DFT results

Formula  Case  Method  Remark  ΔE_seg for the most stable segregation site, bulk Mo substitutional reference (negative = attractive) [eV]
Mo (bcc) sigma-5 (310)[001] symmetric tilt boundary containing Au  solute coverage of one atom per 0.78 nm²  DFT-PBEsol  the same calculation in r2SCAN missed its lab check  -0.87